Q: What does GGA-PBEsol give for SnTi₂Pb₃O₉ (Pm) (+2% biaxial strain in the (001) plane)?
A: The hole mass (harmonic mean over directions) is 0.613 m_e, the energy relative to the unstrained cell is 6.524 meV/atom and the mean in-plane stress, positive in tension is 4.169 GPa.

Task: estimate the r²SCAN result for TaK₂AsO₆ (Fm3̄m) (remark: doubtful).
Answer: hole mass (harmonic mean over directions) 1.352 m_e

Q: What does DFT-LDA give for CdPbSe₂ (P3m1)?
A: The hole mass (harmonic mean over directions) is 0.714 m_e.

Task: estimate the GGA-PBEsol result for Sc3BN4 (P21/m).
Answer: hole mass (harmonic mean over directions) 0.756 m_e

Task: estimate the GLLB-SC result for SnPbO₂ (P4mm) (-2% uniaxial strain along [001]).
Answer: hole mass (harmonic mean over directions) 2.928 m_e

Task: estimate the GLLB-SC result for ordered Ga₀.₄Al₀.₆Sb (Cm) (-4.5% biaxial strain in the (001) plane).
Answer: hole mass (harmonic mean over directions) 0.156 m_e

Task: estimate the GGA-PBEsol result for AuNaBr₂ (R3̄m).
Answer: hole mass (harmonic mean over directions) 0.898 m_e

Task: estimate the DFT-LDA result for MgAlInO₄ (R3m) (+3% shear strain between [11-20] and [0001]) (remark: doubtful).
Answer: hole mass (harmonic mean over directions) 2.181 m_e

Q: What does r²SCAN give for Al₃Sc₄N₇ (R3̄m) (-1% biaxial strain in the (0001) plane)?
A: The hole mass (harmonic mean over directions) is 0.450 m_e, the energy relative to the unstrained cell is 3.886 meV/atom and the mean in-plane stress, positive in tension is -5.931 GPa.

Task: estimate the GGA-PBEsol result for InCsSeTe (Fmmm).
Answer: hole mass (harmonic mean over directions) 0.484 m_e

Task: estimate the optB88-vdW result for AlIn₂Cu₃O₆ (C2/m) (+2% uniaxial strain along [100]) (remark: doubtful).
Answer: hole mass (harmonic mean over directions) 4.029 m_e

Task: estimate the r²SCAN result for Sc2LuAlO6 (R3).
Answer: hole mass (harmonic mean over directions) 1.998 m_e

Task: estimate the rSCAN result for GaAl2P3 (I-4m2) (-2% biaxial strain in the (100) plane).
Answer: hole mass (harmonic mean over directions) 0.336 m_e, energy relative to the unstrained cell 10.20 meV/atom and mean in-plane stress, positive in tension -3.971 GPa

Task: estimate the GLLB-SC result for ordered Ge₀.₅Si₀.₅O₂ (Cmmm) (at 6 GPa).
Answer: hole mass (harmonic mean over directions) 1.449 m_e

Task: estimate the GGA-PBE result for Rb2KInF6 (Fm-3m).
Answer: hole mass (harmonic mean over directions) 2.194 m_e

Task: estimate the PBEsol+D3(BJ) result for In2Ge2O7 (Fd-3m) (at 6 GPa).
Answer: hole mass (harmonic mean over directions) 1.732 m_e

Task: estimate the GLLB-SC result for ordered GeS₀.₁₂₅Se₀.₈₇₅ (Pm).
Answer: hole mass (harmonic mean over directions) 0.488 m_e

Q: What does GGA-PBEsol give for PbMgSe₂ (R3m) (remark: doubtful)?
A: The hole mass (harmonic mean over directions) is 0.604 m_e.

Task: estimate the GGA-PBEsol result for LuSi2TaO8 (I-4m2) (remark: doubtful).
Answer: hole mass (harmonic mean over directions) 5.455 m_e

Task: estimate the GGA-PBE result for La2ScAl3O9 (Cmmm) (on the lattice of La2YAl3O9).
Answer: hole mass (harmonic mean over directions) 0.855 m_e

Task: estimate the GGA-PBE result for ordered Zn₀.₂₅Cd₀.₇₅S (P4̄3m).
Answer: hole mass (harmonic mean over directions) 0.319 m_e

Q: What does r2SCAN+D3(BJ) give for AlB₅N₆ (P6̄2m) (+3% uniaxial strain along [1-100]) (remark: doubtful)?
A: The hole mass (harmonic mean over directions) is 1.165 m_e.

Q: What does r²SCAN give for BaO₂ (Pnma) (at 1.5 GPa) (remark: doubtful)?
A: The hole mass (harmonic mean over directions) is 2.488 m_e.

Task: estimate the GGA-PBEsol result for ZrSc₂PbO₆ (P4/mmm) (remark: doubtful).
Answer: hole mass (harmonic mean over directions) 1.075 m_e

Q: What does GGA-PBE give for ordered Mg₀.₂₅Cd₀.₂₅Zn₀.₅S (P3m1)?
A: The hole mass (harmonic mean over directions) is 0.526 m_e, the shear modulus (Hill average) is 23.01 GPa, the Young's modulus (Hill average) is 61.25 GPa, the elastic constant C11 is 91.21 GPa and the elastic constant C12 is 45.51 GPa.

Q: What does MS2 give for ordered AlP₀.₇₅As₀.₂₅ (Pm)?
A: The hole mass (harmonic mean over directions) is 0.429 m_e.

Task: estimate the GGA-PBEsol result for GeSi3 (P3m1) (remark: doubtful: the gap is so narrow that the bands may be inverted).
Answer: hole mass (harmonic mean over directions) 0.201 m_e

Q: What does GGA-PBEsol give for delafossite YCuO₂ (R3̄m) (remark: doubtful)?
A: The hole mass (harmonic mean over directions) is 1.608 m_e.

Q: What does mBJ give for WTiLi₂O₆ (R3)?
A: The hole mass (harmonic mean over directions) is 2.485 m_e.

Q: What does GGA-PBEsol give for AlYN₂ (P4/mmm)?
A: The hole mass (harmonic mean over directions) is 0.223 m_e, the shear modulus (Hill average) is 139.9 GPa, the Young's modulus (Hill average) is 335.6 GPa, the elastic constant C11 is 376.4 GPa and the elastic constant C12 is 76.29 GPa.

Task: estimate the GGA-PBE result for In₂GeSiO₇ (Cm) (-2.4% biaxial strain in the (010) plane) (remark: doubtful).
Answer: hole mass (harmonic mean over directions) 3.550 m_e

Q: What does revTPSS give for TiSiO₄ (P2) (+3.6% biaxial strain in the (001) plane, other dimensions held) (remark: doubtful)?
A: The hole mass (harmonic mean over directions) is 2.551 m_e.